Calculated properties

* reaction Ni(tmeda)Cl* + Al(CH3)3Cl* → Ni(tmeda)(CH3)Cl* + Al(CH3)2Cl* on Al/Ni-terminated NiAl(110), tmeda: tetramethylethylenediamine: harmonic transition-state theory on RPBE//rev-vdW-DF2 (remark: a bond is so stretched that an adsorbate may be little more than its pieces; the barrier may be far too high, as the path may not begin at the reactant's lowest pose; only an estimate, as no saddle converged; further bonds break past the saddle) log10 of the reverse rate coefficient in s⁻¹ per surface site at 300 °C, for unit coverages of the reacting species -10.1
* SiCl3I(ads) → SiCl3(ads) + I(ads) on hexagonal MoSi2(10-11) (Si termination): harmonic transition-state theory on r2SCAN+rVV10//rev-vdW-DF2 (remark: the same calculation in rev-vdW-DF2 missed its lab check on barriers; the surface itself rearranges) log10 of the reverse rate coefficient in s⁻¹ per surface site at 300 °C, for unit coverages of the reacting species -0.9